DFT results

Compound, System, Functional, Result
the reaction MoBr4* + Al* → MoBr3* + AlBr* on Mo(110) precovered with 14.3 Al per nm², 1.12 nm² cell, rev-vdW-DF2, "length of the breaking Mo-Br bond in the transition state 3.00 angstrom; Br-Al bond length in the transition state (forming bond) 2.52 angstrom; magnitude of the TS imaginary frequency with the slab atoms held fixed 48 cm⁻¹; net QTAIM charge on the adsorbate in the transition state -2.42 e; ZPE correction to E_a,fwd -0.01 eV"
surface decomposition of MoBr₂* to MoBr* + Br* on the Si termination of Mo₅Si₃(110), -, rev-vdW-DF2, "length of the breaking Mo-Br bond in the transition state 3.88 angstrom; magnitude of the TS imaginary frequency with the slab atoms held fixed 41 cm⁻¹; net QTAIM charge on the adsorbate in the transition state -0.78 e; ZPE correction to E_a,fwd -0.01 eV"